Calculated properties

At the DD-PBE0 on HSE06 geometries level, an Al–S defect pair (Al(Si)–S(O)) in alpha-quartz SiO2 (charge +2, spin 1/2, about C1 symmetry, nucleus: O with 1 Si at 1.61 Å and 1 Al at 1.68 Å, 2.82 Å from the atom with the most spin) shows a ¹⁷O hyperfine coupling (Axx + Ayy + Azz)/3 of -14.1 MHz, an anisotropic part b of the ¹⁷O hyperfine interaction (A∥ = a_iso + 2b) of -4.59 MHz, a CQ(¹⁷O) of -4.26 MHz and an integrated spin magnetization in the atom's Voronoi volume of 0.030 electrons. At the ωB97X-D3(BJ) level, gaseous W(O)Et4⁺ (doublet, rearranged, cation of: tetraethyloxotungsten) shows a zero point energy (ZPE) of 7.283 eV. At the DFT-PBEsol level, LiTaO3 [R3c] (LiNbO3-type structure, in biaxial tension in (11-20), equal strains in the plane, free along its normal) (remark: the structure may change to another form before the highest stress; past the first instability in r2SCAN) shows a mean in-plane true stress σ∥ (biaxial ε = 12.2%) of 15.8 GPa, a mean in-plane true stress σ∥ (biaxial ε = 12.5%) of 15.8 GPa, a mean in-plane true stress σ∥ (biaxial ε = 13%) of 16.0 GPa, a mean in-plane true stress σ∥ (biaxial ε = 14%) of 16.3 GPa, a mean in-plane true stress σ∥ (biaxial ε = 15%) of 16.4 GPa and a mean in-plane true stress σ∥ (biaxial ε = 16%) of 16.3 GPa. According to ωB97M-V//ωB97X-D3(BJ), gaseous GeCl2(CO) (name: carbonyldichlorogermanium) has a Ge 4p weight in the excess-electron MO of the fragmented anion of 85 %, a Cl 3p weight in the excess-electron MO of the fragmented anion of 12 % and an RMS radius of the excess-electron orbital in the fragmented anion of 1.9 angstrom.